Calculated properties

* ordered In0.5Ga0.5Se in Pmm2, No. 25: r2SCAN+D3(BJ) mean atomic volume 27 Å³/atom